Calculated properties

Al on La's site next to N on O's site in hexagonal La2O3 (P-3m1) (charge -1, at a 4-fold site of O, C1 but nearly Cs symmetry) was studied in PBEsol at r2SCAN's lattice, where its d(N–Al) at the defect equals 1.872 Å and its mean Al–O distance (defect Al to 3 O neighbours) equals 1.838 Å.

Within HSE06 on r2SCAN geometries, a Ga atom (bonded to 4 O; to 5 O without the defect; 2.32 Å from the defect) at an O vacancy (charge +2; the missing O was bonded to 2 In, 1 Ga and 1 Zn; nearest metals Zn at 2.3 Å, Ga at 2.3 Å, In at 2.4 Å, In at 2.4 Å and Zn at 3.7 Å) in melt-quenched amorphous InGaZnO4 (quench rate 3 K/ps) (remark: such values missed their lab check; a learned potential made the glass) is found to have a ⁷¹Ga NMR quadrupolar coupling parameter C_Q of 28.1 MHz.

The band of the antisymmetric Hf-N stretch of NH2 bonded to Hf (mixed with the motion of the slab's own bonds; the higher in wavenumber of 2 such; one mode per cell) at the reacting site after the step N-H* + N-Hf(NH2)3* → (N)2Hf(NH2)2* + NH3 (earlier: HfCl4 binds at N-H and loses Cl as HCl, then NH3 replaces the grafted group's Cl with NH2, releasing HCl (three times)) on NH2/NH-terminated β-Si3N4(0001) (6.0 NH2 nm⁻², 6.0 NH nm⁻²) (1.5 nm² cell) was studied in rev-vdW-DF2 (remark: not checked against measurements; the product may have lower forms; less sure, as it couples to atoms that were held), where its IIR per cell (E ⊥ surface) equals 0.3 km/mol.

CH3CH2I* dissociation into CH2CH2I* + H* on the Ru(0001) surface at an acac coverage of 2.5 nm⁻² (1.59 nm² cell, acac: acetylacetonate) was studied in harmonic transition-state theory on optB88-vdW//rev-vdW-DF2 (remark: the same calculation in rev-vdW-DF2 missed its lab check on clean surfaces' barriers; the barrier may be too high, as the path starts above the reactants' lowest state), where its log10 k_fwd (s⁻¹) at 200 °C equals -7.5, its log10 k_fwd (s⁻¹) at 300 °C equals -4.1, its log10 k_fwd (s⁻¹) at 400 °C equals -1.7 and its base-10 logarithm of the reaction probability per incident gas molecule at 300 °C, if not blocked by the layer equals -7.7.

Within PBEsol with a finer k-mesh on r2SCAN+rVV10 geometries, a ferroelectric Pca2_1 Hf0.5Zr0.5O2(001) film sandwiched between N-terminated TiN(111) electrodes under short-circuit conditions (8 cation planes thick, ordered alloy, rock-salt TiN strained to fit the film, abrupt single-domain model, polarization counted from cubic fluorite, with 1/2 O added and 1/2 H added for each outermost cation at its top interface, polarized away from the top interface) (remark: the same calculation in HSE06 missed its lab check; an electrode reconstructed) is found to have an n-type Schottky barrier with polarisation pointing away from the interface of 2.92 eV, a conduction-band offset from the electrode Fermi level (P toward the interface) of 3.94 eV, a p-type SBH (polarization away from the interface) of 1.18 eV and a hole barrier height for polarization directed toward the interface of 0.15 eV.

Zn substituting for Ga at an a-type threading edge dislocation (TED) in GaN (P6_3mc) (Burgers vector 1/3⟨11-20⟩, line along [0001], glide plane (1-100), core structure: 5/7 ring, one defect per 10.4 Å of line) was studied in HSE06 on r2SCAN geometries (remark: the same calculation in r2SCAN missed its lab check in Si), where its Eb to the dislocation (Eb > 0 attractive), EF − E_VBM = 1.6 eV equals 1.42 eV and its Eb to the dislocation (Eb > 0 attractive), EF − E_VBM = 2.8 eV equals 0.56 eV.

Within RPBE on rescaled r2SCAN geometries, a freestanding 1.28-nm-thick (0001)-oriented thin film of WC (P-6m2) (9 atomic layers, both faces W-terminated, with 6.8 Cl atoms/nm² adsorbed in an ordered layer on the top face) (remark: this method missed its lab check on elements' work functions) is found to have a mean work function φ (upper and lower surfaces) of 4.11 eV.

Within r2SCAN molecular dynamics, the recoil ejection of HfF from the surface of amorphous HfO2 with 6.7 OH per nm², then modified (OH replaced by F: 5.0 per nm²) (kick along the outward normal to the group HfF as a whole with ligands that it shared with its neighbours, which has 5 Hf-O and 1 F-Hf bonds to the surface and whose Hf lies 4.36 Å below the highest atom, 1.19 nm² cell at 0 K, one trajectory after a recoil of 26.71 eV, the departing fragment being the kicked atoms with any ligands that hung on them, less any that have broken away) (remark: may be off, as the trajectory didn't conserve energy well; a learned potential made the glass) is found to have a local magnetic moment of the ejected fragment (atomic spheres) at 94.3 fs of 0.00 μ_B, a local magnetic moment of the ejected fragment (atomic spheres) at 112.3 fs of 0.00 μ_B, a local magnetic moment of the ejected fragment (atomic spheres) at 136.3 fs of 0.00 μ_B, a local magnetic moment of the ejected fragment (atomic spheres) at 157.3 fs of 0.00 μ_B, a local magnetic moment of the ejected fragment (atomic spheres) at 181.3 fs of 0.00 μ_B and a local magnetic moment of the ejected fragment (atomic spheres) at 211.3 fs of 0.00 μ_B.

O in-diffusion at Si-terminated NbSi2(10-12) (1.0 O atoms/nm², from its most stable site up to 2.15 Å deep to that 2.15 to 4.3 Å deep) was studied in BEEF-vdW on rescaled rev-vdW-DF2 geometries (remark: not checked against measurements; a lower route may have been missed; not the effective barrier, as the route passes a lower minimum that would trap the atom), where its energy of the saddle point relative to the starting site, without zero-point energy equals 1.49 eV.

Within RPBE//rev-vdW-DF2, the surface step AlH2(acac)* → AlH2* + acac* on the Pt(111) surface (acac: acetylacetonate) (remark: the path may rise further; only an estimate, as no saddle converged; further bonds break past the saddle; the reactant is unbound in this method, so this means little) is found to have an activation energy (Ea) relative to the adsorbed reactant state of 0.17 eV.

Cl atom loss from gaseous LaCl3(thf) upon electron attachment to leave LaCl2(thf)⁻ as weakly associated fragments (thf: tetrahydrofuran) was studied in ωB97M-V//ωB97X-D3(BJ) (remark: not checked against measurements), where its thermochemical onset at 0 K equals 5.25 eV.

Within PBEsol ΔSCF on r2SCAN+rVV10 geometries, a Si atom (bonded to 4 Cl, and to O of the surface) of intact adsorbed SiCl4 on TiO2(001) (anatase, hydroxylated, terminal OH at 4.7 nm⁻²) (coverage 0.78 per nm²) (remark: not checked against measurements; the real surface's full reconstruction is left out) is found to have a ΔEB(Si 2p3/2) relative to Si bound to 4 Cl in SiCl4(g) of -1.49 eV.

Within DD-PBE0 on HSE06 geometries, the complex formed by Fe substituting for Ga and a H interstitial in monoclinic Ga2O3 (charge 0, spin 2, on the Ga site with 6 O at a mean 2.00 Å, about C1 symmetry, nucleus: Fe with 6 O at 1.99 to 2.30 Å, part of the defect and with the most spin) is found to have a local spin population from Voronoi analysis of 3.710 electrons.

HI adsorbed on tetragonal MoSi2(110) with mixed Mo/Si termination was studied in RPBE//rev-vdW-DF2 (remark: the same calculation in rev-vdW-DF2 missed its lab check on binding energies), where its free energy of adsorption with harmonic vibrational contributions at 200 °C and 10 Pa equals 0.83 eV, its free energy of adsorption with harmonic vibrational contributions at 300 °C and 10 Pa equals 1.04 eV and its free energy of adsorption with harmonic vibrational contributions at 400 °C and 10 Pa equals 1.25 eV.

Within HSE06, the complex formed by antisite Si on the C sublattice and vanadium substituting for Si in 4H-SiC (P6_3mc) (in its lowest form at each charge) (remark: not checked against measurements) is found to have a lowest principal value of the force dipole tensor at defect charge q = 0 (positive when it dilates the crystal) of 13.8 eV, a median of the three elastic dipole tensor eigenvalues for the defect with charge 0 (positive when the crystal tends to expand) of 29.0 eV and a highest principal component of the elastic dipole tensor, P_max (charge state 0, positive for expansion of the host) of 29.3 eV.

An In atom (bonded to 5 O; to 6 O without the defect; 2.66 Å from the defect) at an O vacancy (charge +2; the missing O was bonded to 4 In; nearest metals In at 2.3 Å, In at 2.7 Å, In at 2.7 Å, In at 2.9 Å and In at 3.5 Å) in amorphous In-Zn-O with In:Zn = 5:1 was studied in r²SCAN (remark: such values missed their lab check, which had only other elements; a learned potential made the glass; includes a lasting rearrangement of the glass), where its ¹¹⁵In quadrupolar coupling constant C_Q equals 227 MHz and its asymmetry parameter η of the electric field gradient tensor equals 0.77.